Calculated properties

- tetragonal SrTiO3, strontium–oxygen divacancy (Va_Sr–Va_O), charge 0, on the O site with 2 Ti at 1.96 Å and 4 Sr at 2.67 to 2.85 Å, atom: Sr with 11 O at 2.60 to 2.92 Å, 2.8 Å from the defect: r2SCAN ΔSCF (remark: such values missed their lab check, which had only other elements) Sr 3d core-level binding energy shift from the defect-free crystal -0.09 eV, initial-state Sr 3d binding-energy shift with respect to the pristine crystal -0.09 eV, final-state relaxation contribution to the Sr 3d BE shift from the perfect-lattice value 0.00 eV
- single Fe atom on freestanding 1H-MoTe2 monolayer with an Te divacancy formed by removing the top and bottom Te atoms of one column: HSE06+rVV10 on r2SCAN+rVV10 geometries (remark: not checked against measurements; leaving the opening costs more) penetration barrier through the sheet from the landing site 0.86 eV
- amorphous In-Zn-O with In:Zn = 1:2, Zn atom (bonded to 4 O; 3.77 Å from the defect) at an O vacancy holding one H (charge -1; as H on metal; the missing O was bonded to 1 In and 2 Zn; nearest metals Zn at 1.8 Å, Zn at 2.0 Å, In at 2.2 Å, In at 3.2 Å and Zn at 3.3 Å): r2SCAN (remark: not checked against measurements; a learned potential made the glass; it may ionize in a larger cell; metals trap two of the electrons, and in HSE06 such forms are almost never as stable as charge +1; without the cell's charged background, about 0.2 eV higher per unit of positive charge; with the core hole its sign may differ) Zn 1s binding energy shift without final-state effects, relative to the Zn average in the defect-free film -0.03 eV, Zn 1s binding energy shift without final-state effects, relative to the same atom in the absence of the defect -0.24 eV
- amorphous In-Ga-Zn oxide (In:Ga:Zn = 10:1:1), O atom (bonded to 4 In; 3.56 Å from the defect) at an O vacancy (charge 0; the missing O was bonded to 3 In; nearest metals In at 2.0 Å, In at 2.1 Å, In at 2.3 Å, In at 2.9 Å and Zn at 3.2 Å): LAK on r2SCAN geometries (remark: such values missed their lab check; a learned potential made the glass; it may ionize in a larger cell) C_Q(¹⁷O) 1.33 MHz
- (-111) surface of monoclinic ZrO2, bare at first, then loaded with 3.0 HF per nm², 1.33 nm² cell: r2SCAN+rVV10 (remark: a rebuilt layer, which a real surface needn't reach; from a provisional projection) average Zr-O back-bond ICOHP before surface modification (bonds that stay intact, surface Zr that receives 1 added F) -4.16 eV, mean ICOHP per intact Zr–O back bond in the modified surface, surface Zr carrying 1 added F -3.99 eV
- amorphous In-Zn oxide (In:Zn = 1:5), Zn atom (bonded to 5 O; 2.73 Å from the defect) at interstitial H (charge +1; as a hydroxyl; nearest metals Zn at 2.4 Å, Zn at 2.4 Å, Zn at 2.6 Å, Zn at 2.7 Å and Zn at 2.7 Å): r2SCAN (remark: such values missed their lab check; a learned potential made the glass) ⁶⁷Zn quadrupolar coupling constant C_Q 15.7 MHz, asymmetry ηQ of the quadrupole coupling tensor 0.80
- zincblende Si0.5Ge0.5 [F-43m, no. 216], iron interstitial defect (Fe_i), an ordered alloy, charge 0, spin 1, about Td symmetry, nucleus: Si with 4 Ge at 2.40 Å, 9.9 Å from the atom with the most spin, mean of 12 alike: HSE06 (remark: the isotropic part lacks core polarization) ²⁹Si A-tensor principal component of least magnitude 0.88 MHz, intermediate-magnitude principal value of the ²⁹Si hyperfine tensor 0.93 MHz, largest-magnitude principal value of the ²⁹Si hyperfine tensor 1.09 MHz
- amorphous Ga2O3, O atom (bonded to 3 Ga; 3.55 Å from the defect) at interstitial H (charge -1; as H on metal; nearest metals Ga at 1.6 Å, Ga at 2.3 Å, Ga at 2.6 Å, Ga at 2.7 Å and Ga at 3.1 Å): r2SCAN (remark: not checked against measurements; a learned potential made the glass; usually not the lowest form at this charge; includes a lasting rearrangement of the glass; without the cell's charged background, about 0.2 eV higher per unit of positive charge; with the core hole its sign may differ) O 1s binding energy shift without final-state effects, relative to the O average in the defect-free film 0.31 eV, O 1s binding energy shift without final-state effects, relative to the same atom in the absence of the defect -0.04 eV
- MeOH adsorbed on bare Ir(111), coverage 0.98 per nm², intact: r2SCAN+rVV10 total Bader charge summed over the adsorbate atoms, net of nuclear charge 0.09 e, work function change upon adsorption -0.91 eV
- adsorbate-free Si(001)-(2×1) strained biaxially by +3.0% in the surface plane, reaction GeH4(g) → GeH3* + H* (dissociative adsorption) at the two atoms of one dimer (bare Si and bare Si), 2.51 nm² cell: transition-state theory on r2SCAN+rVV10 (remark: this method missed its lab check on barriers) log10 of the rate in s⁻¹ per unoccupied site for gas-phase reactant at 1 Torr crossing the barrier at 400 °C 3.8, log10 of the rate in s⁻¹ per unoccupied site for gas-phase reactant at 1 Torr crossing the barrier at 600 °C 3.6, log10 of the rate in s⁻¹ per unoccupied site for gas-phase reactant at 1 Torr crossing the barrier at 800 °C 3.5, log10 of the rate in s⁻¹ per unoccupied site for gas-phase reactant at 1 Torr crossing the barrier at 1000 °C 3.5, log10 of the rate constant in s⁻¹ from the adsorbed state at 400 °C 10.2, log10 of the rate constant in s⁻¹ from the adsorbed state at 600 °C 10.7
- a-InGaZnO4 (cooling rate 270 K/ps), O atom (bonded to 1 In, 1 Ga and 1 Zn; 3.54 Å from the defect) at an O vacancy holding one H (charge +1; as H on metal; the missing O was bonded to 2 In, 1 Ga and 1 Zn; nearest metals Ga at 1.8 Å, Zn at 2.2 Å, In at 2.6 Å, In at 2.8 Å and Ga at 3.3 Å): LAK on r2SCAN geometries (remark: such values missed their lab check; a learned potential made the glass) C_Q(¹⁷O) 4.84 MHz
- anosovite-type Ta3N5, zinc interstitial defect (Zn_i): HSE06 shortest Zn–N bond length, q = +2 2.18 angstrom
- surface reaction SiH3N(CH3)2_ads → N(CH3)2_ads + SiH3_ads on NbSi2(10-12), Si termination: harmonic transition-state theory on r2SCAN+rVV10//rev-vdW-DF2 (remark: the same calculation in rev-vdW-DF2 missed its lab check on barriers; the saddle has no imaginary mode on a rigid slab; it probably has a faster way to split) log₁₀ of the forward rate constant kf (s⁻¹) at 200 °C 9.4, log₁₀ of the forward rate constant kf (s⁻¹) at 300 °C 10.0, log₁₀ of the forward rate constant kf (s⁻¹) at 400 °C 10.5, lg(k_rev/s⁻¹) at 300 °C, site-normalised, unit coverages 7.1, reactive sticking coefficient at 300 °C (log10) 0.0
- Al(100) surface carrying 25.1 adsorbed fluorine atoms per nm², with no termination before adsorption, reaction 1/2 F2(g) → F(surface), 1.27 nm² cell: RPBE//r2SCAN+rVV10 (remark: r2SCAN+rVV10 missed its lab check; a rebuilt layer, which a real surface needn't reach) average reaction energy from zero to this coverage -4.37 eV, avg. reaction energy, initial coverage 18.9 nm⁻², final coverage as stated -4.65 eV
- gas-phase TS for protolytic formation of Ga(CH3O)(CH3)2 from Ga(CH3)3 and CH3OH with release of CH4, singlet path: ωB97X-D3(BJ) r(Ga–C) for the bond being broken 2.22 angstrom, Mayer bond order for the Ga-C bond being cleaved 0.56, r(H–O) for the bond being broken 1.22 angstrom, Mayer bond order for the H-O bond being cleaved 0.45, r(Ga–O) for the bond being formed 2.00 angstrom, Mayer bond order (MBO) of the Ga–O bond being formed 0.50
- the gas-phase dissociative ionization e⁻ + Si(iBu)Cl3 → SiCl3⁺ + iBu + 2 e⁻: ωB97M-V//ωB97X-D3(BJ) (remark: not checked against measurements) thermodynamic threshold (T = 0 K) 11.72 eV